Pd2SbTe3 [P-3], neutral Te interstitial, 36-atom cell by r2SCAN meta-GGA => density of states within about 0.4 eV of the Fermi energy 0.504 states/eV per atom
Cu6 Ga1 O8 [I4/mmm], point defect Co(Cu), on 1 of 12 sublattice sites by DFT (PBEsol) (remark: doubtful) => ΔE_sub -0.60 eV
Cs4AuHCl2 [P2/m], Te substituting for Cl (site 1 of 2), 1 in 8 by r²SCAN+D4 => net magnetic moment of the simulation cell (spin only) 1 μ_B, largest on-site spin moment 0.757 μ_B
S2 Se4 Sn3, neutral point defect Se(Sn) (next to 4 S and 2 Se) in a sheet, calculated in a cell of 27 atoms by DFT (PBEsol) => ionisation energy 6.04 eV